| crystal | symmetry | case | method | remark | energy referenced to the solution from a ferromagnetic initial guess [meV per Mn atom] |
|---|---|---|---|---|---|
| GeMn₃Sn₂ | P6/mmm | spins alternating (0001) planes | PBEsol+SOC | doubtful: it includes the strain energy of another functional's geometry | 29.18 |
| Cl₆GaInMn | P312 | no spin | AM05 | doubtful: it includes the strain energy of another functional's geometry | 1760 |
| AsHf₆MnP | P-6 | spins alternating (10-10) planes | r2SCAN | doubtful: it includes the strain energy of another functional's geometry | -4.56 |
| C₂Mn₂Y | I4/mmm | no spin | RPA@PBEsol | doubtful: it includes the strain energy of another functional's geometry | -6.56 |
| Al₆LaMn | P4/mmm | spins alternating (001) planes | r2SCAN+rVV10 | doubtful: it includes the strain energy of another functional's geometry | 17.96 |
| Ba2MnB2O6 | C2/m | spins alternating (001) planes | LDA+U | doubtful: it includes the strain energy of another functional's geometry | -1.62 |
| Br₃Mn | R-3 | no spin | optPBE-vdW | - | 1200 |
| BaMn₂PSb | I4mm | no spin | r2SCAN | doubtful: it includes the strain energy of another functional's geometry | 629.3 |
| Ca3Mn2N4 | C2/m | spins alternating (010) planes | WC | doubtful: it includes the strain energy of another functional's geometry | -9.90 |
| MnTcF6 | Fm-3m | spins alternating (111) planes | WC | doubtful: it includes the strain energy of another functional's geometry | 1228 |
| Bi₂Mn₃O₂Sr₂ | I4/mmm | no spin | r2SCAN | doubtful: it includes the strain energy of another functional's geometry | 1623 |
| C₂GaHgMn₄ | P-6m2 | no spin | WC | doubtful: it includes the strain energy of another functional's geometry | 172.2 |
| Mg2MnIBr5 | Cm | spins alternating (001) planes | PBEsol+SOC | doubtful: it includes the strain energy of another functional's geometry | -2.58 |
| AuMn₅Pt₄ | P4/mmm | no spin | LDA | doubtful: it includes the strain energy of another functional's geometry | -49.45 |
| Hg₂MgMn₂Te₅ | Cm | no spin | r2SCAN | - | 2976 |
| MnF3 | Pm-3m | no spin | WC | doubtful: it includes the strain energy of another functional's geometry | 1712 |
| F₂MnS₆ | C2/m | no spin | BEEF-vdW | doubtful: it includes the strain energy of another functional's geometry | 2388 |
| MnPd₈ | I4/mmm | spins alternating (101) planes | PBEsol | doubtful: the k-mesh, or the interpolation on it, may be too coarse | -43.63 |
| melilite-type Ge₂MnOS₆Sr₂ | - | spins alternating (100) planes | LDA+U | doubtful: it includes the strain energy of another functional's geometry | -10.57 |
| Mn₃Si | Pm-3n | spins alternating (111) planes | r2SCAN | doubtful: it includes the strain energy of another functional's geometry | -58.33 |
| TaMnSe5 | P21/m | spins alternating (010) planes | LDA | doubtful: it includes the strain energy of another functional's geometry | -36.49 |
| Mn3Si4 | I4/mmm | spins alternating (100) planes | MS-B86bl | doubtful: it includes the strain energy of another functional's geometry | 6.52 |
| Al₃GeMnSiY₃ | P-6 | spins alternating (10-10) planes | HISS | doubtful: it includes the strain energy of another functional's geometry | -9.54 |
| MnN₃Sr₃ | P6₃/m | no spin | mBEEF | doubtful: it includes the strain energy of another functional's geometry | 425.7 |